[r2SCAN+rVV10] single Al adatom at a close-packed step on the Cu(100) surface: shortest distance to an Cu atom at the bottom of the step = 2.44 Å, Bader charge at the step's foot = 1.08 e, absolute Hirshfeld spin moment at the foot of the step = 0.00 μB
[r2SCAN-D4//ωB97X-D3(BJ)] gas-phase silylation reaction WF₆ + SiH₂Cl₂ → W(SiHCl₂)F₅ + HF (remark: not checked against measurements): ΔH_rxn at 298 K = 173.4 kJ/mol